At the HSE level, calcium cerium zirconium oxide (CaCe$_2$ZrO$_6$) (space group No. 148) (remark: doubtful: it includes the strain energy of another functional's geometry) shows a formation enthalpy of -3.63 eV/atom.